{"compound": "Mn-Co compound Mn3Co", "space_group": "P4/mmm, #123", "system": "(112)-oriented surface", "method": "r²SCAN", "surface energy [J/m^2]": 2.07}
{"compound": "Lu2MnO3CN2", "space_group": "P-6m2, #187", "system": "(10-10)-oriented surface", "method": "r2SCAN+rVV10", "surface energy [J/m^2]": 1.13}
{"compound": "yttrium zirconate", "space_group": "P-1, #2", "system": "(-112)-oriented surface", "method": "r²SCAN", "surface energy [J/m^2]": 0.94}
{"compound": "strontium dibromide", "space_group": "P42/mnm, #136", "system": "(100)-oriented surface", "method": "r²SCAN", "remark": "perhaps lowered by a distortion", "surface energy [J/m^2]": 0.24}
{"compound": "Rb3K11Se3P4O16", "space_group": "P1, #1", "system": "(1-11)-oriented surface", "method": "r²SCAN", "surface energy [J/m^2]": 0.32}
{"compound": "Fe-Ni-Ir compound Fe6NiIr3", "space_group": "R3m, #160", "system": "(0001)-oriented surface", "method": "r²SCAN", "surface energy [J/m^2]": 2.31}
{"compound": "nickel palladium antimonide Ni2Pd5Sb", "space_group": "I4/mmm, #139", "system": "(114)-oriented surface", "method": "r²SCAN", "surface energy [J/m^2]": 1.27}
{"compound": "Mn2NdLaAs2Te2", "space_group": "P3m1, #156", "system": "(01-11)-oriented surface", "method": "r2SCAN+rVV10", "surface energy [J/m^2]": 0.80}
{"compound": "magnesium silicofluoride", "space_group": "R-3, #148", "system": "(01-12)-oriented surface", "method": "r²SCAN", "surface energy [J/m^2]": 0.51}
{"compound": "GaSc2Sr2BaLiAs2O5", "space_group": "Cmme, #67", "system": "(111)-oriented surface", "method": "r²SCAN", "surface energy [J/m^2]": 1.00}
{"compound": "potassium thallium bromide KTlBr4", "space_group": "I41/a, #88", "system": "(101)-oriented surface", "method": "r2SCAN+rVV10", "surface energy [J/m^2]": 0.19}
{"compound": "yttrium chromium carbide Y2Cr2C3", "space_group": "C2/m, #12", "system": "(20-1)-oriented surface", "method": "r²SCAN", "surface energy [J/m^2]": 1.83}
{"compound": "Cs-Pt-Hg compound Cs2PtHg", "space_group": "P-3m1, #164", "system": "(02-21)-oriented surface", "method": "r²SCAN", "surface energy [J/m^2]": 0.28}
{"compound": "Li3Be2PO4F4", "space_group": "I-4, #82", "system": "(112)-oriented surface", "method": "r²SCAN", "surface energy [J/m^2]": 0.64}
{"compound": "Mn-Ir-Al compound Mn4Ir3Al4", "space_group": "P4/mmm, #123", "system": "(001)-oriented surface", "method": "r²SCAN", "surface energy [J/m^2]": 1.99}
{"compound": "alpha-magnesium sulphate", "system": "(011)-oriented surface", "method": "r2SCAN+rVV10", "surface energy [J/m^2]": 0.77}
{"compound": "SrBi5O9", "space_group": "P1", "system": "(001) surface", "method": "r2SCAN+rVV10", "remark": "perhaps lowered by a distortion", "surface energy [J/m^2]": 0.30}
{"compound": "PtN2", "space_group": "Pa-3", "system": "(302) surface", "method": "r²SCAN", "remark": "perhaps lowered by a distortion", "surface energy [J/m^2]": 2.44}
{"compound": "Li-Mn-Al compound LiMnAl2", "space_group": "Fm-3m, #225", "system": "(110)-oriented surface", "method": "r²SCAN", "surface energy [J/m^2]": 1.23}
{"compound": "vanadium iron beryllium silicide V2Fe4BeSi", "space_group": "R-3m, #166", "system": "(0001)-oriented surface, nonmagnetic calculation", "method": "r²SCAN", "surface energy [J/m^2]": 3.79}
{"compound": "thallium tin sulfide Tl2Sn2S3", "space_group": "C2/c, #15", "system": "(100)-oriented surface", "method": "r2SCAN+rVV10", "surface energy [J/m^2]": 0.39}
{"compound": "yttrium manganese scandium sulfide YMnScS4", "space_group": "Imma, #74", "system": "(001)-oriented surface", "method": "r²SCAN", "surface energy [J/m^2]": 0.62}
{"compound": "CsCl-type RuSi", "space_group": "Pm-3m", "system": "(211) surface", "method": "r²SCAN", "surface energy [J/m^2]": 1.99}
{"compound": "cesium europium fluoride CsEu2F7", "space_group": "C2/m, #12", "system": "(201)-oriented surface", "method": "r2SCAN+rVV10", "remark": "perhaps lowered by a distortion", "surface energy [J/m^2]": 0.54}